Calculated properties

Compound; Case; Functional; Interatomic distance for the N–N bond that undergoes cleavage [Å]; MBO(N–N), bond broken by the reaction; Co···N separation for the shorter bond made in the reaction [Å]; MBO of the shorter Co–N bond formed by the reaction; Co–N bond length (longer bond formed by the reaction) [Å]; Co–N bond order (Mayer) for the longer of the bonds formed in the reaction
prereaction complex for gas-phase formation of Co(NH₂)₂Cl₂ from CoCl₂ and N₂H₄ by oxidative addition (OA); quartet state; ωB97X-D3(BJ); 1.43; 1.06; 2.09; 0.45; 2.92; 0.00